Simulation summary

Calculations on MnAsO2F (Pmn21) with r2SCAN+U yield a cell volume per atom of 14.6 A^3/atom.